When InAl3PAs3(11-20) in R3m, no. 160 (slab thickness = 8.1 Å) is calculated with HSE06, the E_vac − E_VBM is 5.84 eV.